compound	system	theory	remark	isotropic hyperfine interaction with the indium-115 nucleus [MHz]	principal value of A(¹¹⁵In) with the smallest magnitude [MHz]	¹¹⁵In HFCC (intermediate-magnitude principal component) [MHz]	¹¹⁵In hyperfine coupling tensor principal component (largest in magnitude) [MHz]
a-InGaZnO4 (low density, 5.53 g/cc)	In atom (neighbours O at 2.06, 2.13, 2.17, 2.23, 2.24 and 2.34 Å; nearest metal Ga at 2.84 Å; 5.05 Å from the defect) at an O vacancy holding one H (charge 0; as H on metal; the missing O was bonded to 1 In, 1 Ga and 1 Zn; nearest metals Zn at 1.8 Å, In at 2.4 Å, Ga at 2.8 Å, In at 3.2 Å and Zn at 3.4 Å)	HSE06 on r2SCAN geometries	not checked against measurements; a learned potential made the glass; it may ionize in a larger cell; this method's Ga and In couplings were 30 to 70% too small in two measured radicals; the isotropic part lacks core polarization; this form is never the stable one in HSE06	79.9	78.6	79.2	81.9